Compound  Case  Theory  Remark  Result
gaseous IrO2Br  name: bromodioxoiridium  binary-encounter-Bethe (BEB) theory on Hartree-Fock orbitals with an ωB97M-V threshold  not checked against measurements; Hartree-Fock's electronic state may differ from DFT's  total electron impact ionisation cross-section at 100 eV 10.0 Å²; total electron impact ionisation cross-section at 200 eV 8.34 Å²; total electron impact ionisation cross-section at 500 eV 5.11 Å²; total electron impact ionisation cross-section at 1000 eV 3.16 Å²
elementary step SiH2OC(CH3)(CHC(CH3)(O))* → acac* + SiH2* over the Ni/Si-terminated NiSi(111) slab  acac: acetylacetonate  optB88-vdW//rev-vdW-DF2  not checked against measurements  reaction energy at infinite separation of the adsorbed species -0.11 eV